Calculated properties

formula	space group	system	method	remark	highest phonon wavenumber at q = 0 (without LO–TO splitting) [1/cm]
Ca4Po3Te	Pm-3m	+3.6% biaxial strain in the (001) plane	DFT-r2SCAN	without LO-TO splitting	170